Calculated properties

* Ca$_{2}$GeSiN$_{4}$ (space group I$\bar{4}$2m, no. 121), (102)-oriented surface: DFT (r2SCAN) (remark: perhaps lowered by a distortion) surface energy 0.47 J/m²
* Sc$_{4}$SiS$_{2}$ (space group Cmmm, no. 65), (130)-oriented surface: DFT (r2SCAN) surface energy 1.13 J/m²